First-principles data

[r²SCAN shifted to the HSE06 gap] SrC₂ (C2/m): refractive index n_b at 589 nm = 1.79, refractive index along the c axis at 589 nm = 1.94, index of refraction for 589 nm light polarized perpendicular to the bc-plane = 1.96
[r²SCAN shifted to the HSE06 gap] AcZnPuO₆ (P312): RI at 589 nm (polarization ⊥ c) = 2.39, refractive index along the c axis at 589 nm = 2.29
[r²SCAN shifted to the HSE06 gap] K₃CdPu₂O₉ (P-3m1): RI at 589 nm (polarization ⊥ c) = 2.37, refractive index along the c axis at 589 nm = 2.39
[r²SCAN+rVV10 shifted to the HSE06 gap] CdHClF2 (P21/m): index of refraction at 589 nm for light polarized perpendicular to the ab-plane = 1.78, refractive index n_b at 589 nm = 1.80, RI at 589 nm (along a) = 1.87
[r²SCAN shifted to the HSE06 gap] Ba₂Cu₃O₆ (P2/m): refractive index (589 nm, 5° from c) = 2.19, refractive index n_b at 589 nm = 1.96, refractive index nearly perpendicular to (100) at a wavelength of 589 nm = 4.89
[r²SCAN+rVV10 shifted to the HSE06 gap] NH₄Eu(SO₄)₂ (P2₁/c): index of refraction at 589 nm along a principal axis tilted 28° from a = 1.71, refractive index n_b at 589 nm = 1.72, refractive index (589 nm, 30° from c) = 1.88; vs lab value: NH4Eu(SO4)2 (phase not stated): refractive index 1.602 (at 589 nm, least principal value)
[r²SCAN+rVV10 shifted to the HSE06 gap] Hg₃AsI₃ (Pm): refractive index n_b at 589 nm = 2.98, refractive index (589 nm, 50° from c) = 3.07, index of refraction at 589 nm along a principal axis tilted 39° from a = 3.13
[r²SCAN+U+rVV10 shifted to the HSE06 gap] Cs₂CuMnBr₆ (P4/nmm): RI at 589 nm (polarization ⊥ c) = 1.27, refractive index along the c axis at 589 nm = 1.61
[r²SCAN+U+rVV10 shifted to the HSE06 gap] Bi₂FeO(SeO₃)₂Cl₃ (P2₁/m): refractive index (589 nm, 49° from c) = 2.24, refractive index n_b at 589 nm = 2.29, index of refraction at 589 nm along a principal axis tilted 32° from a = 2.31
[r²SCAN shifted to the HSE06 gap] Rb2Ti(IO3)6 (R-3): RI at 589 nm (polarization ⊥ c) = 2.06, refractive index along the c axis at 589 nm = 2.11
[r²SCAN+U shifted to the HSE06 gap] Co₂PaO₄ (Imma): RI at 589 nm (along a) = 2.64, refractive index n_b at 589 nm = 2.08, refractive index along the c axis at 589 nm = 2.65
[r²SCAN+rVV10 shifted to the HSE06 gap] C₁₈H₂₆F₁₂HgN₂P₂S₂ (P-1): index of refraction at 589 nm along a principal axis tilted 41° from a = 1.59, refractive index for 589 nm light polarised at an angle of 50° to the b-axis = 1.76, refractive index for 589 nm light polarised at an angle of 41° to the b-axis = 1.88